[DFT (r2SCAN)] U2PaLi3S6 (C2/m): nearest neighbours (Li–S) = 2.69 Å, nearest neighbours (Pa–S) = 2.75 Å, nearest neighbours (U–S) = 2.79 Å
[DFT (r2SCAN)] NiMg2 (Fddd): field gradient Vzz (Ni) = -5.36 ×10²¹ V/m², field gradient's asymmetry (Ni) = 0.06, quadrupole coupling size (Ni) = 21.0 MHz, highest NQR line (Ni) = 10.5 MHz